First-principles data

- orthorhombic HfTi2Ir2In3 (Amm2): DFT-r2SCAN electrons per atom (filled shells, Hf 5d) 3.1, band centre from the Fermi level (filled shells, Hf 5d) -3.12 eV, electrons per atom (filled shells, Ti 3d) 2.8, band centre from the Fermi level (filled shells, Ti 3d) -2.32 eV, electrons per atom (filled shells, Ir 5d) 7.9, band centre from the Fermi level (filled shells, Ir 5d) -3.50 eV
- Fe2NiPd (I4/mmm): DFT-r2SCAN electrons per atom (filled shells, Fe 3d) 6.6, band centre from the Fermi level (filled shells, Fe 3d) -3.04 eV, electrons per atom (filled shells, Ni 3d) 8.8, band centre from the Fermi level (filled shells, Ni 3d) -2.16 eV, electrons per atom (filled shells, Pd 4d) 9.3, band centre from the Fermi level (filled shells, Pd 4d) -3.83 eV
- orthorhombic ScZr2Se (Cmcm): DFT-r2SCAN electrons per atom (filled shells, Sc 3d) 1.8, band centre from the Fermi level (filled shells, Sc 3d) -1.39 eV, electrons per atom (filled shells, Zr 4d) 3.2, band centre from the Fermi level (filled shells, Zr 4d) -1.72 eV, electrons per atom (filled shells, Se 4p) 4.5, band centre from the Fermi level (filled shells, Se 4p) -5.46 eV
- tetragonal LaNb4O6 (P4/mmm): DFT-r2SCAN electrons per atom (filled shells, O 2p) 4.9, band centre from the Fermi level (filled shells, O 2p) -6.42 eV
- orthorhombic SrMg2Zn (Cmcm): DFT-r2SCAN electrons per atom (filled shells, Zn 3d) 10, band centre from the Fermi level (filled shells, Zn 3d) -7.38 eV
- orthorhombic C3H8MgN2O6 (P212121): r²SCAN+rVV10 electrons per atom (filled shells, O 2p) 4.8, band centre from the valence band top (filled shells, O 2p) -2.68 eV
- monoclinic Zr4CoPdAs2 (Pm): DFT-r2SCAN electrons per atom (filled shells, Zr 4d) 3.1, band centre from the Fermi level (filled shells, Zr 4d) -2.14 eV, electrons per atom (filled shells, Co 3d) 7.8, band centre from the Fermi level (filled shells, Co 3d) -2.10 eV, electrons per atom (filled shells, Pd 4d) 9.1, band centre from the Fermi level (filled shells, Pd 4d) -4.03 eV
- monoclinic PbGaNbO5 (C2/c): DFT-r2SCAN electrons per atom (filled shells, Ga 4p) 0.8, band centre from the valence band top (filled shells, Ga 4p) -4.13 eV, electrons per atom (filled shells, Nb 4d) 2.5, band centre from the valence band top (filled shells, Nb 4d) -4.31 eV, electrons per atom (filled shells, O 2p) 4.9, band centre from the valence band top (filled shells, O 2p) -2.88 eV